According to HSE06, tetragonal Ca2Cu2ZnO2S2 [I4/mmm] has a formation energy of -1.6 eV/atom.

At the AM05 level, orthorhombic Fe4Pt3Pd [Pmmm] (remark: doubtful: it includes the strain energy of another functional's geometry) shows a formation energy of -0.1 eV/atom.

At the LDA level, orthorhombic CoReSe4 [Cmmm] shows a formation energy of 0.0 eV/atom.

According to SevenNet-0 (machine-learned potential), hexagonal SrCoSb [P63/mmc] has a formation energy of -0.4 eV/atom.

At the r2SCAN level, orthorhombic Mg4CuSe5 [Immm] shows a formation energy of -1.1 eV/atom.

At the PBEsol level, tetragonal NiAuSn [I4/mmm] shows a formation energy of -0.2 eV/atom.

At the AM05 level, tetragonal ordered Mo0.5W0.5O3 [P4mm] (remark: doubtful: it includes the strain energy of another functional's geometry) shows a formation energy of -2.0 eV/atom.

According to RPA@r2SCAN, MoCu [Pm-3m] has a formation energy of 0.5 eV/atom.

At the PBEsol level, monoclinic PtPd3Ni4 [Cm] (FM spin arrangement) shows a formation energy of 0.0 eV/atom.

According to PBEsol, orthorhombic ordered Sn0.25Ge0.625Si0.125 [Pmm2] has a formation energy of 0.1 eV/atom.

According to RPA@r2SCAN, rhombohedral MgGe2 [R-3m] (remark: doubtful: it includes the strain energy of another functional's geometry) has a formation energy of 0.0 eV/atom.

According to r2SCAN, Fe3PtNi2 [P3m1] has a formation energy of 0.0 eV/atom.